Calculated properties

r2SCAN meta-GGA run on a-InGaZnO₄ model prepared by cooling at 270 K/ps, Ga atom (bonded to 5 O; 3.68 Å from the defect) at an O vacancy holding two H (charge 0; as two H on metals; the missing O was bonded to 3 Zn; nearest metals Zn at 1.6 Å, Zn at 2.1 Å, Zn at 2.3 Å, Zn at 3.1 Å and In at 3.7 Å) (remark: not checked against measurements; a learned potential made the glass; with the core hole its sign may differ) finished: Ga 1s BE shift (initial state only) vs. mean Ga BE of the defect-free film = 0.29 eV, initial-state Ga 1s core-level binding energy shift relative to the same atom in the defect-free structure = 0.00 eV